Cd2PbS2Te (P3m1) by PET-OMat-S (machine-learned potential) -> volume 32.8 Å³/atom
PbGe₄C (I4̄m2), pressurized to 3 GPa by mBEEF -> volume 20.4 Å³/atom
ordered In₀.₂₅Ga₀.₇₅P₀.₅As₀.₅ (R3m) by HSE06 -> calculated band gap 1.00 eV
CdHf₃N₄ (Pm3̄m) by AM05 -> density of states within about 0.2 eV of the Fermi level 0.159 states/eV per atom
VN₂S₆ (R3) by rVV10 -> lowest optical phonon at the zone centre (negative if imaginary) 104.8 cm⁻¹
B2NAs (R3m) by PBEsol (remark: without LO-TO splitting) -> top optical phonon 1068 cm-1
MgY₂Ag (P4mm) by PBEsol -> energy of formation -0.13 eV/atom
GeSi₈C (R3m) by PBEsol (remark: without LO-TO splitting) -> top optical phonon 724 cm-1
YScAu₂O₆ (P2/m) by AM05 -> calculated smallest direct gap 0.595 eV
Mg₄IrPdGe₂ (P6̄m2) by optB88-vdW -> volume 17.8 Å³/atom
orthorhombic silicon disulfide by DD-PBE0 -> calculated band gap 4.49 eV
Pt₄Mg₃In₅ (P4̄3m) by r2SCAN+rVV10 -> energy of formation -0.63 eV/atom
AuGeAs₂ (C2/m), pressurized to 10 GPa by HSE06 (remark: without LO-TO splitting) -> top optical phonon 264 cm-1
GaAl₂P₂As (P3m1), (0001) in-plane biaxial strain of +2.25% by GFN1-xTB (tight binding) -> volume 22.6 Å³/atom
YAl₂ (yttrium dialuminide) (P6/mmm), (0001) in-plane biaxial strain of -1% by HSE06 -> calculated band gap 0.00 eV; vs expt.: unstrained YAl2 (Fd-3m): band gap = 0 eV (a metal, no gap)
Ge₃C (P3m1) by PBEsol -> density of states within about 0.2 eV of the Fermi level 0.205 states/eV per atom, mean Fermi velocity 4.727 10⁵ m/s, shear modulus (Hill average) 49.27 GPa, Young's modulus (Hill average) 125.8 GPa, elastic constant C11 142.4 GPa, elastic constant C12 61.81 GPa
La₂O₂Se (lanthanum oxyselenide) (P3̄m1), pressurized to 2 GPa by r2SCAN -> change in volume -1.935 %
Al₂BiSe (R3̄m) by HSE06 (remark: doubtful) -> mean Fermi velocity 11.18 10⁵ m/s
ordered Cd₁.₅Zn₀.₅SnO₃ (C2) by PBEsol -> energy of formation -1.07 eV/atom
W₂RuNi (I4/mmm) by SevenNet-l3i5 (machine-learned potential) -> lowest optical phonon at the zone centre (negative if imaginary) 57.14 cm⁻¹
LaZnGe₃ (I4̄m2) by HSE06 -> volume 21.3 Å³/atom
MoZn₂Ga (P4/mmm) by PBEsol -> density of states within about 0.2 eV of the Fermi level 0.666 states/eV per atom, mean Fermi velocity 3.280 10⁵ m/s, shear modulus (Hill average) 62.27 GPa, Young's modulus (Hill average) 164.8 GPa, elastic constant C11 198.6 GPa, elastic constant C12 152.4 GPa
AlInGaAsP₂ (C222₁) by SOGGA -> hole mass (harmonic mean over directions) 0.218 m_e, shear modulus (Hill average) 38.93 GPa, Young's modulus (Hill average) 99.80 GPa, highest zone-centre vibration of the computed cell 424.0 cm⁻¹, energy of mixing from In2GaAsP2 and Al2GaAsP2 in the I-4m2 structure -1.383 meV/atom, Poisson's ratio (Hill average) 0.282
YOs₂P₂ (I4/mmm) by optB88-vdW -> calculated band gap 0.00 eV
TiNbMoAl (P4mm), [001], [110] shear strain component = +1.8% by r2SCAN -> mean distance to the nearest neighbour 2.721 Å, shortest distance from Al to its first shell of neighbours 2.789 Å, longest distance from Al to its first shell of neighbours 3.268 Å
ordered Ba₀.₅Sr₀.₅SeO₄ (P3̄m1) by PBEsol -> mean electronic relative permittivity 2.693, long-wavelength refractive index (mean over directions) 1.641, birefringence (extraordinary less ordinary index) -0.040
Ba₂TaSnO₆ (P4/mmm), pressurized to 12 GPa by HSE03 -> calculated band gap 0.00 eV
VS2 (P63mc) by PBEsol -> density of states within about 0.2 eV of the Fermi level 0.563 states/eV per atom, spin polarisation near the Fermi level 4.12 %, largest spin moment on one atom 0.642 μB
Na₂PbGeS₄ (I4̄2m) by PBE0 -> elastic constant C11 57.02 GPa, elastic constant C12 10.21 GPa, elastic constant C13 18.90 GPa, elastic constant C33 68.11 GPa, elastic constant C44 5.55 GPa, highest zone-centre vibration of the computed cell 390.0 cm⁻¹
ordered PbS₀.₅Te₀.₅ (I4̄2d) by LDA -> calculated band gap 0.40 eV
ordered YSc₀.₅In₀.₅N₂ (P4/mmm) by vdW-DF3-opt1 -> volume 13.3 Å³/atom
ZnAsS₃ (C2/m), +1.5% (001) biaxial strain, out-of-plane dimension fixed by mBJ -> calculated smallest direct gap 2.597 eV